Task: estimate the r2SCAN meta-GGA result for B2O3 (space group R3).
Answer: total magnetic moment per atom 0.00 μB/atom

Task: estimate the r2SCAN meta-GGA result for the manganese cobalt boride MnCoB (space group P4/mbm).
Answer: total magnetic moment per atom 1.49 μB/atom

Q: What does r2SCAN meta-GGA give for K4Mn7As6 (space group C2)?
A: The total magnetic moment per atom is 0.29 μB/atom.

Q: What does DFT (PBE) give for AlB2-type WB2?
A: The total magnetic moment per atom is 0.00 μB/atom.

Task: estimate the r2SCAN meta-GGA result for the lithium calcium iron nitride LiCa2FeN2 (space group P4_2/mnm).
Answer: total magnetic moment per atom 0.00 μB/atom

Task: estimate the r2SCAN+U result for the potassium lithium vanadium oxide K2LiV3O9 (space group Pna2_1).
Answer: total magnetic moment per atom 0.00 μB/atom

Task: estimate the r2SCAN meta-GGA result for NaSr2LaTe4 (space group Cmmm).
Answer: total magnetic moment per atom 0.00 μB/atom

Q: What does r2SCAN meta-GGA give for KTiTaO5 (space group P21/m)?
A: The total magnetic moment per atom is 0.00 μB/atom.

Q: What does HSE06 hybrid DFT give for the lithium beryllium fluoride LiBeF3 (space group Ibam)?
A: The total magnetic moment per atom is 0.00 μB/atom.

Task: estimate the r2SCAN meta-GGA result for RuSi3P3 (space group Cm).
Answer: total magnetic moment per atom 0.00 μB/atom

Task: estimate the r2SCAN+rVV10 result for RbCu2TaO5 (space group P4/mmm).
Answer: total magnetic moment per atom 0.00 μB/atom

Q: What does DFT (PBE) give for NiMn2Cl6 (space group P-1)?
A: The total magnetic moment per atom is 0.89 μB/atom.

Q: What does optB86b-vdW give for the potassium gold iodide KAuI4 (space group P2_1/c)?
A: The total magnetic moment per atom is 0.00 μB/atom.

Q: What does r2SCAN meta-GGA give for NaTlRe2O8 (space group I-4)?
A: The total magnetic moment per atom is 0.00 μB/atom.

Task: estimate the r2SCAN+U result for α-UO3 (space group P-3m1).
Answer: total magnetic moment per atom 0.00 μB/atom

Q: What does HSE06 hybrid DFT give for kesterite Cu2ZnSnSe4?
A: The total magnetic moment per atom is 0.00 μB/atom.